## CoRhF6 (C2)
r2SCAN+U shifted to the HSE06 gap results
α_dir(589 nm): 20 per μm

## monoclinic CrRe2O8 (C2/m, no. 12)
r2SCAN+U+rVV10 shifted to the HSE06 gap results
α_dir(589 nm): 17 per μm

## triclinic K2AtBr5 (P-1, no. 2)
r2SCAN shifted to the HSE06 gap + spin-orbit coupling results
α_dir(589 nm): 22 per μm

## SrVN2 (P21/c)
r2SCAN shifted to the HSE06 gap results
α_dir(589 nm): 25 per μm

## triclinic BaHfSe3 (P-1, no. 2)
r2SCAN+rVV10 shifted to the HSE06 gap results
α_dir(589 nm): 7.7 per μm

## K2Ag(CO3)2 (C2/m)
r2SCAN shifted to the HSE06 gap results
α_dir(589 nm): 49 per μm

## rhombohedral Ca6Rh5O15 (R32, no. 155)
r2SCAN shifted to the HSE06 gap results
α_dir(589 nm): 27 per μm

## monoclinic Sr2Ti6O13 (C2/m, no. 12)
r2SCAN+U shifted to the HSE06 gap results
α_dir(589 nm): 11 per μm

## rhombohedral TlBa3IrO6 (R-3c, no. 167)
r2SCAN shifted to the HSE06 gap results
α_dir(589 nm): 26 per μm

## orthorhombic CaB2C6 (Fmm2, no. 42)
r2SCAN shifted to the HSE06 gap results
α_dir(589 nm): 24 per μm

## Tl4RhSbCl12 (P4/mmm)
r2SCAN+rVV10 shifted to the HSE06 gap results
α_dir(589 nm): 9.8 per μm

## 1T-Sc2CCl2
r2SCAN+rVV10 shifted to the HSE06 gap results
α_dir(589 nm): 18 per μm

## monoclinic GeS (P21/m, no. 11)
r2SCAN+rVV10 shifted to the HSE06 gap results
α_dir(589 nm): 30 per μm

## triclinic HgICl2 (P-1, no. 2)
r2SCAN+rVV10 shifted to the HSE06 gap results
α_dir(589 nm): 9.0 per μm
maximum theoretical PV efficiency for a 0.5-micrometer-thick absorber (direct absorption only): 20.7 %

## monoclinic LiSc2Br6 (C2/c, no. 15)
r2SCAN+rVV10 shifted to the HSE06 gap results
α_dir(589 nm): 24 per μm

## Li2HfSe2S (Immm)
r2SCAN shifted to the HSE06 gap results
α_dir(589 nm): 7.2 per μm

## hexagonal NaU3O5S3 (P-62m, no. 189)
r2SCAN shifted to the HSE06 gap results
α_dir(589 nm): 4.7 per μm

## monoclinic Nb2O2F3 (C2/c, no. 15)
r2SCAN shifted to the HSE06 gap results
α_dir(589 nm): 14 per μm

## triclinic Ba7Cr(BO3)6 (P-1, no. 2)
r2SCAN+U shifted to the HSE06 gap results
α_dir(589 nm): 9.1 per μm

## trigonal K3NaCu2F9 (P-3m1, no. 164)
r2SCAN shifted to the HSE06 gap results
α_dir(589 nm): 10 per μm
maximum theoretical PV efficiency for a 0.5-micrometer-thick absorber (direct absorption only): 17.7 %

## C20H18O8 (P-1)
r2SCAN+rVV10 shifted to the HSE06 gap results
α_dir(589 nm): 7.9 per μm

## CsAgYBr6 (C2)
r2SCAN+rVV10 shifted to the HSE06 gap results
α_dir(589 nm): 16 per μm

## K3CmF8 (I4/mmm)
r2SCAN shifted to the HSE06 gap results
α_dir(589 nm): 5.0 per μm

## monoclinic Cs2HgTl2Te2 (C2/m, no. 12)
r2SCAN+rVV10 shifted to the HSE06 gap results
α_dir(589 nm): 18 per μm
maximum theoretical PV efficiency for a 0.5-micrometer-thick absorber (direct absorption only): 17.9 %